First-principles data

Task: estimate the HSE06 on r²SCAN geometries result for an O atom (bonded to 5 Zn; to 4 Zn without the defect; 3.59 Å from the defect) at interstitial H (charge +1; as a hydroxyl; nearest metals Zn at 2.4 Å, Zn at 2.4 Å, Zn at 2.5 Å, Zn at 2.8 Å and Zn at 2.8 Å) in a-In-Zn-O (cation ratio In:Zn = 1:5) (remark: such values missed their lab check; a learned potential made the glass; the sign means little, as η is near 1).
Answer: C_Q(¹⁷O) -2.74 MHz

Q: What does r²SCAN give for P(i) in zincblende InP (charge 0, Cs symmetry, local vibrational mode: the highest of 3 found about its light atoms, mainly a stretch of P-P)?
A: The harmonic vibrational frequency is 527 1/cm and the harmonic frequency calculated in the 64-atom host supercell with one k-point is 519 1/cm.

Task: estimate the rev-vdW-DF2//r²SCAN+rVV10 result for atomic N adsorbed on β-Si3N4(0001) with 6.0 Si-H and 6.0 NH per nm² (coverage 0.67 per nm²) (remark: not checked against measurements; at best metastable, as a reacted form is lower in r2SCAN+rVV10; a bond of the surface opens).
Answer: E_ads (negative for stable adsorption) -2.20 eV and adsorption energy using one-half the total energy of free N2 as the zero 2.96 eV

Q: What does DD-r²SCAN give for the N(O)–Sn(Zn) complex in wurtzite ZnO (P6_3mc, #186) (in its lowest form at each charge) (remark: not checked against measurements)?
A: The ΔV_rel (q = +1, E_F = E_V) is 9.1 Å3, the ΔV_rel (q = +1, E_F = E_C) is 11.6 Å3, the change in formation energy per unit tensile biaxial strain in the (001) plane for charge state +1 with the Fermi level at the valence band maximum is -112 meV/%, the minimum ∂E_form/∂ε over orientations, uniaxial tension along [100] with lateral relaxation, charge state +1, Fermi level at E_v is -31 meV/% and the maximum strain derivative of the defect formation energy over orientations, uniaxial tension along [100], charge state +1, Fermi level at the VBM is -29 meV/%.

Task: estimate the harmonic transition-state theory on optB88-vdW//rev-vdW-DF2 result for the elementary step SiH2Cl2* → SiHCl2* + H* on the Co/Si-terminated CoSi(100) surface precovered by 3.2 Me-amd nm⁻² (1.56 nm² cell, Me-amd: N,N'-dimethylacetamidinate) (remark: the same calculation in rev-vdW-DF2 missed its lab check on clean surfaces' barriers; the layer rearranges into a lower form than its reference; the layer has a lower arrangement that the search missed; only an estimate, as no saddle converged).
Answer: log10 of the site-normalized backward rate constant in s⁻¹ at unit coverages, 300 °C 7.3

Task: estimate the rev-vdW-DF2 result for adsorbed CH3O on Rh(111) with preadsorbed F at 11.9 atoms/nm² (1.01 nm² cell).
Answer: nearest-neighbour O_ads–Rh_surf distance 2.04 angstrom, r(C–H) within the adsorbate 1.10 angstrom and r(C–O) within the adsorbate 1.46 angstrom

Q: What does DD-r²SCAN give for the Al(Si)–Fe(i) complex in c-Si (net spin 4 μB at charge +1 and 3 μB at charge 0) (remark: such barriers missed their lab check, and real ones can be far lower)?
A: The nonradiative electron capture barrier in the Marcus approximation, charge state +1 before capture is 1.95 eV and the E_b (Marcus), hole capture, q = 0 is 0.00 eV.

Q: What does r²SCAN+rVV10 give for a bilayer of BiTeI (Te-Bi-I from the bottom) on BiTeI (I-Bi-Te from the bottom) in AcB CaB stacking (sites lettered from the bottom, anions in capitals) (remark: not checked against measurements)?
A: The VB edge position at Γ relative to E_vac on the upper side is -5.800 eV, the share of the VBM partial charge density in layer 1 from the bottom is 50 %, the share of the VBM partial charge density in layer 2 from the bottom is 50 %, the conduction band edge at Γ with respect to the vacuum level above the slab is -4.363 eV, the projected weight of the lowest-energy conduction band state on layer 1 from the bottom is 58 % and the projected weight of the lowest-energy conduction band state on layer 2 from the bottom is 42 %.